First-principles data

crystal	symmetry	case	functional	remark	computed energy band gap [eV]
RbLiWO4	I-4	(100) surface, 8.6 Å film	SG4	-	4.48
MgLaCuP2	P3m1	-	HSE06	-	1.12
Hf$_2$ZrMo$_3$N$_6$ (10$\bar{1}$0) surface	P$\bar{6}$2m	film 8.8 angstroms in thickness	HSE06	-	0.00
Y$_3$ScAl$_2$N$_6$	C2/m	-	DD-r2SCANH	-	1.89
IrCo$_2$Pt	P4/nmm	-	GGA-PBEsol	-	0.00
YZr$_5$Zn$_6$	Immm	-	r²SCAN	-	0.00
InSbTe$_2$ (11$\bar{2}$0) surface	R3m	film 4.3 angstroms in thickness	sX-LDA	-	1.16
Ti$_7$Co$_6$	R$\bar{3}$m	-	HSE06	-	0.00
MoCo$_2$	-	(001)-oriented film, ~8 Å slab cut parallel to the {0001} planes of the hexagonal parent structure	HISS	-	0.00
Cs$_2$RhF$_4$Cl$_2$ (100) surface	I4/mmm	film 10.4 angstroms in thickness	HSE03	-	1.72
Y$_3$RhPd$_2$Sn$_3$	P$\bar{6}$2m	-	HSE06	-	0.00
Cr8Co	I4/mmm	-	r²SCAN	-	0.00
TiNb$_4$C$_4$ (001) surface	I4/m	film 8.9 angstroms in thickness	r2SCAN+SOC	-	0.00
TaPdNiTe$_3$	P2$_1$/m	two-dimensional crystal, number of layers: 2	LDA	-	0.00
Ta7Nb	I4/mmm	(100) surface, 7.0 Å film	r2SCAN+SOC	-	0.00
Pd6CuGa5	P2/m	(001) surface, 18.4 Å film	HSE06	-	0.00
Au$_2$SnBi (100) surface	Pmmn	film 6.6 angstroms in thickness	HSE06	-	0.00
YPtSn (10$\bar{1}$0) surface	P$\bar{6}$2m	film 19.3 angstroms in thickness	HSE06	-	0.00
BaNiSi (001) surface	Cmce	film 7.5 angstroms in thickness	BEEF-vdW	-	0.00
Ba2BiI	R-3m	-	HSE06	-	1.46
HfAg$_4$Au$_4$	Cm	-	vdW-DF2	-	0.00
Zr6MnInBi	P-6	-	GGA-PBEsol	-	0.00
Y$_4$ScSe$_4$ (110) surface	I4/m	film 18.5 angstroms in thickness	HSE06	-	0.00
Sc$_2$BiO$_2$ (101) surface	I4/mmm	film 7.0 angstroms in thickness	MS-B86bl	-	0.00
ordered HfS$_{1.5}$Se$_{0.5}$	Pm	two-dimensional crystal, number of layers: 4	HSE06+D3	-	1.57
Ca$_2$Pd$_3$	-	(110)-oriented film, t ≈ 9 Å, outermost Ca atoms replaced with Ba	HSE06	-	0.00
Sc2ZrAl6	P6/mmm	(10-10) surface, 13.3 Å film	HSE06	-	0.00
KMg$_2$Cd$_2$As$_3$ (11$\bar{2}$0) surface	R$\bar{3}$m	film 8.8 angstroms in thickness	HISS	-	1.82
YTi3O6	R3	-	r²SCAN	-	0.00
InMnF$_3$ (100) surface	Ama2	film 8.1 angstroms in thickness	BEEF-vdW	not the ground state	2.38
ordered Hg$_{0.5}$Zn$_{0.5}$S (110) surface	Pmn2$_1$	film 10.6 angstroms in thickness	GGA-PBEsol	-	0.90
Ti6CSb2	Fm-3m	(101) surface, 19.1 Å film	HSE06	-	0.00